Computed values

Task: estimate the DFT (PBEsol) result for Ag₂BaSeSiTe₃ [Cm].
Answer: unit-cell parameter a 8.723 Å, lattice parameter b 10.47 Å, unit-cell edge length c 6.620 Å, mass density 5.964 g/cc, mean nearest-neighbour distance 2.616 Å and β angle of the conventional unit cell 129.1 °

Task: estimate the r2SCAN meta-GGA result for NaRhS₂ [P3̄m1] (-1% uniaxial strain along [11-20]).
Answer: unit-cell parameter a 3.599 Å, unit-cell edge length c 6.354 Å, mass density 4.456 g/cc, mean nearest-neighbour distance 2.511 Å, d_min(S–first shell) 2.395 Å and longest S bond length in the first coordination shell 2.402 Å

Task: estimate the r2SCAN meta-GGA result for CLaSi₂W₂ [P4/mmm].
Answer: unit-cell parameter a 4.228 Å, unit-cell edge length c 5.497 Å, mass density 9.715 g/cc, mean nearest-neighbour distance 2.335 Å and average distance between Si and its 5 nearest neighbours 2.574 Å

Task: estimate the r2SCAN meta-GGA result for InAlN2 [Pmn21] (-1.6% uniaxial strain along [010]).
Answer: unit-cell parameter a 3.314 Å, lattice parameter b 5.767 Å, unit-cell edge length c 5.305 Å, mass density 5.562 g/cc, mean nearest-neighbour distance 1.938 Å and d_min(N–first shell) 1.853 Å

Task: estimate the r2SCAN meta-GGA result for GeLa₂Ni₃ [P6̄m2] (+0.5% biaxial strain in the (0001) plane).
Answer: unit-cell parameter a 4.136 Å, unit-cell edge length c 8.176 Å, mass density 7.218 g/cc, mean nearest-neighbour distance 2.628 Å, d_min(La–first shell) 3.109 Å and longest La bond length in the first coordination shell 3.178 Å

Q: What does r2SCAN meta-GGA give for Ag₃InSr₂ [Cm]?
A: The unit-cell parameter a is 11.21 Å, the lattice parameter b is 4.857 Å, the unit-cell edge length c is 7.942 Å, the mass density is 6.366 g/cc, the mean nearest-neighbour distance is 2.988 Å and the average distance between Sr and its 16 nearest neighbours is 3.630 Å.

Task: estimate the r2SCAN meta-GGA result for AgGe₂La₂Pd [P6̄m2].
Answer: unit-cell parameter a 4.420 Å, unit-cell edge length c 8.434 Å, mass density 7.416 g/cc and mean nearest-neighbour distance 2.787 Å

Task: estimate the HSE06 hybrid DFT result for NaClF2 [P63/mmc].
Answer: unit-cell parameter a 3.720 Å, unit-cell edge length c 11.47 Å, mass density 2.331 g/cc and mean nearest-neighbour distance 1.986 Å

Task: estimate the r2SCAN meta-GGA result for Mo₂RuTi₂ [I4/mmm].
Answer: unit-cell parameter a 3.109 Å, unit-cell edge length c 15.69 Å, mass density 8.511 g/cc and mean nearest-neighbour distance 2.660 Å

Q: What does DFT (PBEsol) give for ZrCoNiGa [Imm2]?
A: The unit-cell parameter a is 4.247 Å, the lattice parameter b is 4.247 Å, the unit-cell edge length c is 6.005 Å, the mass density is 8.542 g/cc, the mean nearest-neighbour distance is 2.600 Å and the average distance between Zr and its 8 nearest neighbours is 2.601 Å.

Q: What does r2SCAN meta-GGA give for GeLiNO [R3m]?
A: The unit-cell parameter a is 3.068 Å, the unit-cell edge length c is 15.72 Å, the mass density is 4.260 g/cc and the mean nearest-neighbour distance is 1.816 Å.

In the lab, PbPt3 (Pm-3m) shows a = 4.05 Å (AuCu3 I type (L1_2)).
Task: estimate the r2SCAN meta-GGA result for L12 PbPt₃.
Answer: unit-cell parameter a 4.093 Å, mass density 19.19 g/cc and mean nearest-neighbour distance 2.894 Å